Simulation summary

With rVV10, we obtain for a sheet of Sn3S3Se2Te [Cm] (2 layers) an energy of cleavage of 0.39 J/m^2.
Calculations on a sheet of ZrSe2 [R-3m] (1 layer thick) with rVV10 yield an energy of cleavage of 0.35 J/m^2.
Calculations on a sheet of SiSe [Cmc2_1] (thickness of 3 layers) with r²SCAN+D4 yield an energy of cleavage of 0.24 J/m^2.
With r²SCAN+D3(BJ), we obtain for a sheet of Sn2SSe3 [Cm] (2 layers) an energy of cleavage of 0.30 J/m^2.
With rev-vdW-DF2, we obtain for a sheet of CuP2BiSe6 [R-3] (1 layer thick) an energy of cleavage of 0.30 J/m^2.
With r²SCAN+D3(BJ), we obtain for a sheet of WMoSe2Te2 [C2/m] (1 layer thick) an energy of cleavage of 0.45 J/m^2.
Calculations on a sheet of HgPF6Br [P1] (1 layer thick) with rVV10 yield an energy of cleavage of 0.41 J/m^2.
With rVV10, we obtain for a sheet of WMoS2Te2 [Pm] (thickness of 2 layers) an energy of cleavage of 0.47 J/m^2.
Calculations on a sheet of NaH3O2 [Pbca] (thickness of 2 layers) with CHGNet 0.3.0+D3(BJ) (machine-learned potential) yield an energy of cleavage of 0.42 J/m^2.
Calculations on a sheet of Hf2ZrSn2S10 [Cm] (2 layers) with r²SCAN+D3(BJ) yield an energy of cleavage of 0.32 J/m^2.
With r²SCAN+D3(BJ), we obtain for a sheet of InGa3Se4 [Cm] (thickness of 2 layers) an energy of cleavage of 0.27 J/m^2.
Calculations on a sheet of CrClBr2 [C2/m] (thickness of 2 layers) with rev-vdW-DF2 yield an energy of cleavage of 0.22 J/m^2.
Calculations on a sheet of MnPdTe2 [R3m] (1 layer thick) with r²SCAN+rVV10 yield an energy of cleavage of 0.43 J/m^2.
Calculations on a sheet of Hf2PSe2 [R-3m] (thickness of 2 layers) with rVV10 yield an energy of cleavage of 0.47 J/m^2.
Calculations on a sheet of NiO2 [P6_3mc] (thickness of 3 layers) with rVV10 yield an energy of cleavage of 0.47 J/m^2.
Calculations on a sheet of ZrSSe [Pmn2_1] (thickness of 5 layers) with HSE06+D3 (remark: doubtful: the cell may not be fully relaxed) yield an energy of cleavage of 0.26 J/m^2.